Calculated properties

Crystal & Case & Method & Remark & Result \\
\hline
hexagonal cadmium selenide & carbon interstitial (C_i) & HSE & a lower state may be missing; this method missed its lab check on levels & ZPL energy for hole capture by the 0 charge state 1.06 eV; lattice relaxation energy for hole capture by the 0 charge state 0.50 eV; mean phonon energy ħω for hole capture at q = 0 47 meV; classical activation energy for non-radiative capture of a hole by the defect with charge 0 0.16 eV; PL peak position for radiative hole capture by the 0 charge state 0.56 eV; luminescence band width at 300 K for capture of a hole by the defect with charge 0 0.43 eV \\
noncentrosymmetric orthorhombic Pca2₁ polymorph of HfO2 & (001) film at -1% biaxial strain, uniform polarization reversal with oxygen crossing the cation planes, through Pbcm & DFT-LDA & not checked against measurements & barrier height for polarization switching 172.0 meV per formula unit; half of the polarisation reversal 2P_s along the c-axis 67.2 μC cm⁻² \\
fully oxygen-covered TiN(111), with the O adatoms extending the N sublattice and a third of them carrying H & F atom (in F4S, which has no bond to the surface; bonded to S; one of 2 alike) of reacted SF6 (split into F4S (with no bond to the surface) and 2 × F (on Ti)), coverage 1.08 per nm² & r²SCAN+rVV10 & an idealized termination; other products may be lower & bonded F–S distance 1.56 Å; height z (z = 0 at the top heavy atom of the adsorbate-free surface) 4.0 Å \\
zinc oxide (ZnO) & copper-for-zinc substitution neighboring a zinc monovacancy (CuZn–VZn), charge 0, spin 3/2, about C1 symmetry, nucleus: Zn with 4 O at 1.94 to 2.01 Å, 3.18 Å from the atom with the most spin & HSE & sensitive to the k-mesh; the isotropic part lacks core polarization & ⁶⁷Zn A-tensor principal value closest to zero -4.64 MHz; zinc-67 hyperfine interaction along the principal axis of intermediate coupling strength -6.95 MHz; largest-magnitude principal value of the ⁶⁷Zn hyperfine tensor -7.16 MHz \\
aqueous-phase ligand substitution step [Co(H2O)6]²⁺ + C2H3N3 ⇄ [Co(C2H3N3)(H2O)5]²⁺ + H2O & ligand, in any protonation state: 1,2,4-triazole & ωB97M-V/SMD//B3LYP-D4 with 12 explicit outer waters & this method missed its lab check; the method's mean absolute error on like measurements is 1.8 log units & base-10 logarithm of the binding constant K at 25 °C 2.8; standard Gibbs energy of reaction (ΔrG°) at 25 °C -16.2 kJ mol⁻¹ \\
bimolecular gas-phase abstraction step OH + SiH(CH3)3 → H2O + Si(CH3)3 & - & PBE0-D3(BJ)//ωB97X-D3(BJ) & the same calculation in ωB97M-V missed its lab check on activation energies & enthalpy barrier at 298 K with respect to the free reactants on the doublet potential energy surface -9.7 kJ mol⁻¹ \\
Ru(0001) surface with a 1/4 ML p(2×2) oxygen adlayer in hcp hollow sites & C atom (bonded to 2 O) of intact adsorbed CO2, coverage 0.99 per nm² & r²SCAN on r²SCAN+rVV10 geometries & - & atoms-in-molecules (AIM) charge on C in the ground state 2.22 e; Bader atomic charge q(C) in the core-hole final state, hole charge counted 0.91 e; number of electrons gained by the adsorbate on core-hole formation from Bader analysis, which overestimates the charge transfer 0.80 \\
a-SiO2 (4.1 OH/nm²) & Cl atom (bonded to Si; accepting an H bond from O; one of 2 alike) of intact adsorbed SiCl2, coverage 0.69 per nm² & r²SCAN on r²SCAN+rVV10 geometries & one small patch, and a learned potential made the glass; the surface is metastable, as it has a lower form; at best metastable, as a reacted form is lower & atoms-in-molecules (AIM) charge on Cl in the ground state -0.75 e; Bader atomic charge q(Cl) in the core-hole final state, hole charge counted 0.01 e; number of electrons gained by the adsorbate on core-hole formation from Bader analysis, which overestimates the charge transfer 0.11; max–min spread in initial-state Cl 2p3/2 chemical shifts among like atoms 0.05 eV \\
reaction CoSi(s) + SiH4(g) → CoSi2(s) + 2 H2(g) & - & RPBE//rev-vdW-DF2 & not checked against measurements & ZPE-uncorrected reaction energy (electronic energies only) -0.15 eV; thermodynamic driving force as ΔG of reaction at 200 °C, each gas at 1 bar -0.67 eV; thermodynamic driving force as ΔG of reaction at 300 °C, each gas at 1 bar -0.77 eV; thermodynamic driving force as ΔG of reaction at 400 °C, each gas at 1 bar -0.87 eV \\
thermal ALD of RuSi on Ru/Si-terminated CsCl-type RuSi(110) from Ru(acac)3, then SiCl4, then H2 & doses: 10 Pa for 2 s then 100 Pa for 10 s then 100 Pa for 10 s, with 5 s purges, acac: acetylacetonate & a mean-field microkinetic model on r²SCAN+rVV10//rev-vdW-DF2 (worse than guessing on published processes) & this model missed its lab check; the model has no sink for the precursor's carbon, so any that stays limits growth; some by-products' volatility is assumed; saturation is unsure, as dense layers rebuild the surface; no growth of RuSi, with solid SiO2 favoured; that may be false, as this functional puts deposition too far uphill & net growth per cycle (GPC) of Ru at 300 °C 0.13 atoms/nm²; net growth per cycle (GPC) of Si at 300 °C 0.20 atoms/nm² \\
amorphous InGaZnO4 of low density (5.24 g/cm³) & O atom (bonded to 2 In and 1 Ga; 3.29 Å from the defect) at an O vacancy (charge 0; the missing O was bonded to 2 Ga and 1 Zn; nearest metals Zn at 1.4 Å, Ga at 1.7 Å, Ga at 2.8 Å, Ga at 3.6 Å and In at 3.7 Å) & r²SCAN & such values missed their lab check; a learned potential made the glass & ¹⁷O quadrupolar coupling constant C_Q 4.75 MHz; electric-field-gradient (EFG) asymmetry η 0.22 \\
2H-tungsten disulfide & carbon-for-sulfur substitution (CS), 2H polytype, at the measured lattice, charge -2, atom: W with 1 C at 2.03 Å and 5 S at 2.41 to 2.43 Å, 2.0 Å from the defect & r²SCAN & - & QTAIM atomic charge of W in the ground state 1.45 e; W Bader charge variation ΔQ with respect to the perfect lattice 0.07 e \\